Q: What does collision-limit rate theory on ωB97M-V//ωB97X-D3(BJ) give for ZrHF3 + H2 → ZrH2F2 + HF (gas-phase protonolysis) (remark: this method missed its lab check on rates; no saddle was found, and the real rate may be far lower)?
A: The log10 of an upper limit on the rate constant (cm³ molecule⁻¹ s⁻¹) at 100 °C in the high-pressure limit is -38.8, the log10 of an upper limit on the rate constant (cm³ molecule⁻¹ s⁻¹) at 200 °C in the high-pressure limit is -32.2, the log10 of an upper limit on the rate constant (cm³ molecule⁻¹ s⁻¹) at 300 °C in the high-pressure limit is -28.0 and the log10 of an upper limit on the rate constant (cm³ molecule⁻¹ s⁻¹) at 400 °C in the high-pressure limit is -25.0.

Task: estimate the collision-limit rate theory on PBE0-D3(BJ)//ωB97X-D3(BJ) result for TiH3Cl + H2 → TiH4 + HCl (gas-phase protonolysis) (remark: the same calculation in ωB97M-V missed its lab check on rates; no saddle was found, and the real rate may be far lower).
Answer: log10 of an upper limit on the rate constant (cm³ molecule⁻¹ s⁻¹) at 100 °C in the high-pressure limit -37.3, log10 of an upper limit on the rate constant (cm³ molecule⁻¹ s⁻¹) at 200 °C in the high-pressure limit -31.2, log10 of an upper limit on the rate constant (cm³ molecule⁻¹ s⁻¹) at 300 °C in the high-pressure limit -27.3 and log10 of an upper limit on the rate constant (cm³ molecule⁻¹ s⁻¹) at 400 °C in the high-pressure limit -24.6